First-principles data

TaRu$_{2}$(1 0 1) surface in I4$_{1}$/amd, No. 141, 7.6 Å thick film by PET-OMAD-S (machine-learned potential) → surface energy per unit area 3.2 J/m²
Nb5Si3 in Fmmm by r²SCAN → N(E) within ~0.4 eV of E$_{F}$ 0.391 states/eV per atom
InGa3, (100) film, about 8 Å thick ({110} on the underlying tetragonal axes), with Zn for the outermost Ga by AM05 (remark: doubtful) → N(E) within ~0.2 eV of E$_{F}$ 0.408 states/eV per atom
Al2B2PAs3 in P1 by vdW-DF2 → calculated energy gap 0.8 eV
Mn$_{2}$PtAg in F222, No. 22 by optB86b-vdW → N(E) within ~0.4 eV of E$_{F}$ 0.680 states/eV per atom, near-E$_{F}$ spin polarization -42.80 %, largest on-site spin moment 3.765 μ_B
YAlC in Cmcm, Zn substituting for Al, 1 in 12 by HISS+SOC → N(E) within ~0.4 eV of E$_{F}$ 0.091 states/eV per atom
ThSe$_{2}$Cl$_{2}$ in C2/m, No. 12, substitutional sulfur on the chlorine site ($\mathrm{S_{Cl}}$), 1 in every 12 substituted by r²SCAN+D3(BJ) → net μ$_{spin}$ per cell 1 μ_B, largest on-site spin moment 0.089 μ_B
MgPtCu$_{4}$ in F$\bar{4}$3m, No. 216 by rev-vdW-DF2 → N(E) within ~0.4 eV of E$_{F}$ 0.353 states/eV per atom